DFT results

B3LYP-D4/C-PCM with no outer waters run on aqueous-phase [Sr(NO3)(H2O)8]+, capped square antiprismatic, singlet, ligand bound by 1 O; ligand, in any protonation state: nitrate finished: O–H bond length of the H with the most positive partial charge = 0.970 Å, vibrational zero-point energy = 536.2 kJ mol⁻¹, number of atoms coordinated to Sr = 9
r2SCAN+rVV10 run on P21/c-phase ZrO2 with an uncompensated oxygen-vacancy concentration of 1.56% of oxygen sites, epitaxially matched to polar-phase (001) at 0% in-plane biaxial strain, oriented to minimize its own energy, Zr32O63 cell finished: mean BEC of Zr = 5.26 e, mean BEC of O = -2.67 e
r2SCAN+rVV10//rev-vdW-DF2 run on elementary step CHNH2* + * → CNH2* + H* on NiSi2(111) with Si termination (remark: the same calculation in rev-vdW-DF2 missed its lab check) finished: energy barrier for the surface reaction from the adsorbed initial state = 1.62 eV
DFT-LDA run on Y-substituted wurtzite AlN (4.17% cation-site substitution), relaxed lattice parameters and positions (zero stress), one Al46Y2N48 SQS, no configurational averaging (remark: not checked against measurements) finished: a-axis lattice constant = 3.117 Å, c-axis length = 4.971 Å
RPBE + harmonic transition-state theory on rescaled rev-vdW-DF2 geometries and vibrations run on inward transport of nitrogen atoms at the (111)-oriented rhodium surface, most weakly bound N adatom at a coverage of 5.3 atoms/nm² (3 per cell), the rest remaining adsorbed, from its most stable surface site to its most stable subsurface site within 2.15 Å of the surface (remark: not checked against measurements) finished: decimal logarithm of the rate constant k in reciprocal seconds at 200 °C = -7.5, decimal logarithm of the rate constant k in reciprocal seconds at 300 °C = -3.9, decimal logarithm of the rate constant k in reciprocal seconds at 400 °C = -1.4
ωB97M-V//ωB97X-D3(BJ) run on gaseous Mo(MeCp)(CO)2, name: dicarbonyl(methylcyclopentadienyl)molybdenum (remark: spin-contaminated) finished: ionization energy without geometry relaxation = 6.98 eV
r2SCAN+rVV10 run on one HF molecule on free-standing graphene with a six-atom hole (one ring) whose 6 rim atoms each carry one H, at the transition state for passing through finished: F-H bond length in the molecule = 0.941 Å, in-plane dilation Δr of the opening, as the mean displacement of the closest atoms away from the guest = 0.05 Å, greatest distance by which a membrane atom is displaced = 1.01 Å, strain energy of the sheet = 0.26 eV, total spin magnetic moment = 0.00 μ_B
HISS run on V_O defect in amorphous Ga-Zn oxide, Ga/Zn = 1/2, sample #1, 156 atoms (remark: a learned potential made the glass; not checked against measurements) finished: trap depth below EC of the (+2/0) level, with the energetically preferred site taken for each charge = 0.33 eV
B2GP-PLYP-D3(BJ)//ωB97X-D3(BJ) run on gaseous GaF2I, name: difluoroiodogallium (remark: not checked against measurements) finished: IE_ad = 10.31 eV, EA (adiabatic) = 1.88 eV
r²SCAN run on beta-silicon nitride, hydrogen interstitial defect complexed with carbon replacing silicon (H_i–C_Si), μ_tot(q = 0) = 1 μB, μ_tot(q = -1) = 0 μB, q = 0 in a metastable atomic configuration (remark: it has rearranged away from the named sites; one charge is never the lowest (negative U); such values missed their lab check) finished: E(q = 0, Req of q = -1) − E(q = 0, Req of q = 0) = 0.76 eV, Huang-Rhys parameter for charge state 0, from the relaxed geometry of charge state -1 = 9.6, effective vibrational energy ħΩ of the charge 0 state along the 0/-1 configuration coordinate = 69 meV, E(q = -1, Req of q = 0) − E(q = -1, Req of q = -1) = 0.89 eV, Huang-Rhys parameter for charge state -1, from the relaxed geometry of charge state 0 = 10, effective vibrational energy ħΩ of the charge -1 state along the 0/-1 configuration coordinate = 78 meV
LAK on r2SCAN geometries run on a-InGaZnO4 at a low density of 4.75 g/cm³, O atom (bonded to 2 In and 1 Zn; 2.67 Å from the defect) at interstitial H (charge -1; as a hydroxyl; nearest metals Zn at 2.6 Å, In at 2.7 Å, Ga at 2.7 Å, Zn at 2.8 Å and Ga at 2.9 Å) (remark: such values missed their lab check; a learned potential made the glass; metals trap two of the electrons, and in HSE06 such forms are almost never as stable as charge +1; includes a lasting rearrangement of the glass) finished: ¹⁷O quadrupole coupling constant (C_Q) = 4.71 MHz
r2SCAN with semicore states run on a-InGaO (In:Ga = 1:1), O atom (bonded to 2 In and 1 Ga at 1.85 to 2.14 Å), pristine, quenched model 3 (remark: such values missed their lab check; a learned potential made the glass) finished: ¹⁷O quadrupole coupling constant (C_Q) = 3.88 MHz
r2SCAN+rVV10 run on HfO2:Sc (Pca2₁, 6.25% cation-site substitution, 1.56% of O sites vacant for charge balance), film orientation (001), biaxial strain -3%, alloy model: one Hf30Sc2O63 SQS, domain state: single, tensor axes: 1 = long axis, 3 = P direction from the fluorite reference (remark: not checked against measurements) finished: elastic tensor component C11 = 487 GPa, elastic tensor component C22 = 416 GPa, elastic tensor component C33 = 453 GPa, elastic tensor component C23 = 168 GPa, elastic tensor component C13 = 156 GPa, elastic tensor component C12 = 228 GPa
r2SCAN+rVV10//rev-vdW-DF2 run on (CH3)3CNH2 on the Si-terminated (10-12) surface of TaSi2 (remark: the same calculation in rev-vdW-DF2 missed its lab check on binding energies) finished: adsorption Gibbs free energy ΔG_ads(T, p) at T = 200 °C and p = 10 Pa, harmonic approximation = 0.08 eV, adsorption Gibbs free energy ΔG_ads(T, p) at T = 300 °C and p = 10 Pa, harmonic approximation = 0.34 eV, adsorption Gibbs free energy ΔG_ads(T, p) at T = 400 °C and p = 10 Pa, harmonic approximation = 0.60 eV
LDA on r2SCAN+rVV10 geometries run on unsupported ultrathin film of rutile-phase TiO2 (P42/mnm) consisting of 3 cation planes parallel to (100), clean surface (remark: not checked against measurements; these methods wrongly put other TiO2 phases below rutile) finished: total energy referenced to the bulk rutile structure (space group P42/mnm) = 663.2 meV per cation
HSE run on V_N near the interface of coherently strained Al0.25Ga0.75N on GaN(0001), d = 6.1 Å into Al0.25Ga0.75N from interface 1, (0001) Ga-face of GaN abutting Al0.25Ga0.75N, NN: 1 Al + 3 Ga (remark: one site in one model; one charge is only metastable; this method missed its lab check) finished: 0/-1 trap level above the GaN valence band edge = 3.31 eV, (0/-1) charge transition level below the CBM of GaN = -0.10 eV, 0/-1 trap level above the Al0.25Ga0.75N valence band edge = 3.47 eV, (0/-1) charge transition level below the CBM of Al0.25Ga0.75N = 0.24 eV
r2SCAN+rVV10 run on amorphous HfO2 at zero adsorbate coverage, ligand transfer O* + SO2Cl2 → O-SO2Cl* + Cl*, which hands Cl to a top Hf atom (originally bonded to 5 O), 1.19 nm² slab cell (remark: not checked against measurements; one patch of a glass that a learned potential made) finished: barrier height measured from the adsorbed state = 0.37 eV, energy of the TS referenced to the separated reactants = -0.64 eV, barrier height for the reverse reaction = 2.51 eV, maximum energy climb along the reaction path, from any state to a later one = 0.37 eV
rev-vdW-DF2 run on H-passivated Si(111) surface with one H per top-layer Si, ordered monolayer of the alkyne C14H26 (Si-H* + R-C≡CH → Si-CH=CHR*, R = dodecyl), 2-molecule cell, 3.91 molecules/nm² (remark: this kind of calculation missed its lab check) finished: adlayer thickness from the outermost atom of the uncoated surface to that of the adsorbates, disregarding hydrogen = 13.3 Å
RPBE ΔSCF on r2SCAN+rVV10 geometries run on Mo(110), with half a layer of O in threefold hollows (2×1), surface Mo atom (bonded to O and 10 Mo, and to S of the adsorbate; 1.1 Å below the adsorbate-free surface's top heavy atom) beside intact adsorbed H2S, coverage 0.89 per nm² (remark: at best metastable, as a reacted form is lower) finished: Fermi-referenced Mo 3d5/2 XPS binding energy calibrated to a single measured peak = 228.02 eV, Mo 3d5/2 core-level shift with respect to the substrate line = 0.13 eV
rev-vdW-DF2 run on CH2NH adsorbed on C49 TiSi2(021) with Si termination (a < c < b setting) (remark: the surface itself rearranges) finished: ΔZPE of adsorption = 0.08 eV, adsorbate net charge from Bader charge analysis = -1.17 e, Δφ on adsorption at 1.36 nm² per adsorbate = -0.28 eV, top harmonic vibrational frequency of the adsorbed species = 3324 1/cm
r2SCAN on r2SCAN+rVV10 geometries run on bare 4H-SiC(11-20) finished: out-of-plane electronic dielectric constant at the center of a thin slab = 7.4
HSE06 on r2SCAN geometries run on a-InZnO (In:Zn = 1:3), Zn atom (bonded to 4 O; 2.87 Å from the defect) at interstitial H (charge -1; as H on metal; nearest metals Zn at 1.7 Å, Zn at 1.8 Å, In at 2.7 Å, Zn at 2.7 Å and Zn at 2.9 Å) (remark: such values missed their lab check; a learned potential made the glass; usually not the lowest form at this charge; the sign means little, as η is near 1) finished: ⁶⁷Zn quadrupole coupling C_Q (eQV_zz/h) = -16.1 MHz
optB88-vdW//rev-vdW-DF2 run on reaction of 2 Ru(CO)5(g) with 9 SiH2Cl2(g) to give Ru2Si3(s), 6 SiHCl3(g), 10 CO(g) and 6 H2(g) (remark: this method missed its lab check, putting depositions too far uphill) finished: E_elec(products) − E_elec(reactants) = 3.37 eV, ΔG at 200 °C with each gas at 1 bar = -3.68 eV, ΔG at 300 °C with each gas at 1 bar = -5.00 eV, ΔG at 400 °C with each gas at 1 bar = -6.31 eV
LAK on r2SCAN geometries run on amorphous indium gallium zinc oxide with an atomic ratio of In:Ga:Zn = 1:4:1, Ga atom (bonded to 4 O; 3.48 Å from the defect) at interstitial H (charge +1; as a hydroxyl; nearest metals In at 2.4 Å, Ga at 2.5 Å, Ga at 2.6 Å, Ga at 2.8 Å and Ga at 3.0 Å) (remark: such values missed their lab check; a learned potential made the glass) finished: C_Q (e²qQ/h) of ⁷¹Ga = 12.1 MHz
optB88-vdW//rev-vdW-DF2 run on P/IrSi(011), Si-terminated, axes b < a < c, slab cell with a surface area of 1.57 nm² (remark: not checked against measurements; the surface itself rearranges; lies above a mixture of thinner and denser layers in rev-vdW-DF2) finished: ΔEf per adsorbate at 11.4 nm^-2 vs. PH3(g) and H2(g), mean = -0.74 eV
rev-vdW-DF2 run on reaction Co(NO)* → Co* + NO* on Si-terminated CoSi2(111) precovered with 2.7 Co per nm², slab cell with a surface area of 1.12 nm² (remark: this method puts whole depositions too far uphill; the program warned about an electronic state) finished: ΔE of reaction with adsorbates at infinite separation = -0.09 eV
TASK on r2SCAN geometries run on InGaZnO4 in the R3m structure with 25% W occupancy of the Ga positions (dopant density 3.1×10²¹ cm⁻³), crystal with separate Ga and Zn layers, neutral dopants in a periodic supercell, undoped r2SCAN lattice parameters, Cs site symmetry, without SOC (remark: not checked against measurements; another form is close in energy, and other methods may prefer it; dopant states pin the Fermi level, so the carrier count is an estimate) finished: CB group velocity divided by that of the pristine host, corrected for supercell folding and taken at the level one electron per impurity atom would reach = 0.97, unfolded conduction-band spectral weight at the Fermi level expected for one electron per dopant = 86 %, W character of the conduction band at the Fermi level corresponding to one electron per dopant = 6.2 %, contribution of the replaced host atom to the conduction band before doping, at the Fermi level for one electron per dopant = 4.8 %
HSE06-D3(BJ)//r2SCAN+rVV10 run on NiCl2(10-14), reaction Ni* + NMe3(g) → Ni(NMe3)* at a top Ni atom (originally bonded to 5 Cl), 1.44 nm² cell (remark: not checked against measurements) finished: ΔE_uptake of the ligand = -1.17 eV
B2GP-PLYP-D3(BJ)//ωB97X-D3(BJ) run on reaction SiF2(NH2)(g) → SiF2(g) + NH2(g) (remark: not checked against measurements) finished: energy required to break the bond at T = 0 K = 2.57 eV
transition-state theory on optB88-vdW//r2SCAN+rVV10 run on amorphous WO3 surface bearing 4.1 OH groups per square nanometer, a model of the native oxide on W metal, reaction O-H* + MoO2Cl2 → O-MoO2Cl* + HCl, A = 1.46 nm², P = 10 Pa (remark: not checked against measurements; one patch of a glass that a learned potential made; other bonds change too) finished: kB T² d ln k_des/dT for the gaseous product at 250 °C = 0.36 eV, log10 k in s⁻¹ for the product desorption step at 250 °C = 12.4
scalar-relativistic LDA run on Sn–Sn pair (neutral atoms, isolated), lowest-energy state found, with respect to the isolated atoms (remark: not checked against measurements) finished: two-body interaction energy at 1.4 Å separation = 45.67 eV, two-body interaction energy at 1.5 Å separation = 28.95 eV, two-body interaction energy at 1.6 Å separation = 18.02 eV, two-body interaction energy at 1.8 Å separation = 5.945 eV, two-body interaction energy at 2 Å separation = 0.610 eV, two-body interaction energy at 2.2 Å separation = -1.682 eV
r2SCAN+rVV10 run on wurtzite AlN with In on 16.7% of the cation sites and Y on 16.7% of the cation sites, stress-free, one quasi-random Al32In8Y8N48 cell, single domain (remark: not checked against measurements) finished: piezoelectric modulus e33 = 1.65 C/m2, piezoelectric modulus e31 = -0.67 C/m2, piezoelectric modulus e15 = -0.42 C/m2, thin-film piezoelectric stress constant e31,f (clamped) = -1.35 C/m2